DFT results

Calculations on an O atom (bonded to 1 In, 1 Ga and 1 Zn; to 1 In, 1 Ga and 2 Zn without the defect; 2.93 Å from the defect) at an O vacancy with one H 2.8 Å away (charge -1; as H on metal; the missing O was bonded to 2 Ga and 2 Zn; the metals nearest to the vacant site are Ga at 1.5 Å, Ga at 1.6 Å, Zn at 2.5 Å, Zn at 2.8 Å and Ga at 3.6 Å) in low-density a-InGaZnO<sub>4</sub> model with ρ = 5.24 g·cm⁻³ with DFT (r2SCAN) (remark: not checked against measurements; a learned potential made the glass; metals trap two of the electrons, and in HSE06 such forms are almost never as stable as charge +1; without the cell's charged background, about 0.2 eV higher per unit of positive charge; with the core hole its sign may differ) yield an initial-state O 1s binding energy relative to the average for oxygen in the defect-free film of -0.52 eV and a ΔE<sub>B</sub>(O 1s, initial state) with respect to the same site in the defect-free cell of -0.42 eV.